First-principles data

- ZrGe2O6(11-20) (P-31m), 9.8 Å film: r2SCAN+rVV10 γ_surf 1.63 J/m2
- Zr2WGe2 (P4/mbm), (100) surface, 10.2 Å film: r2SCAN γ_surf 2.37 J/m2
- RbPdF6(11-20) (R-3m), 7.7 Å film: PBEsol γ_surf 0.08 J/m2
- LiScPdGe(110) (F-43m), 8.8 Å film: HSEsol (remark: doubtful: it includes the strain energy of another functional's geometry) γ_surf 1.28 J/m2
- Ag3Al(100) (C2/m), 8.0 Å film: LDA (remark: doubtful: it includes the strain energy of another functional's geometry) γ_surf 1.34 J/m2
- half-Heusler HfRuSb(110), 13.2 Å film: HISS (remark: doubtful: it includes the strain energy of another functional's geometry) γ_surf 1.54 J/m2
- Na2CdGeO4(100) (I-4), 7.7 Å film: r2SCAN γ_surf 1.03 J/m2
- Pb3Sn2S3Se2(110) (I4mm), 11.8 Å film: r2SCAN+rVV10 γ_surf 0.25 J/m2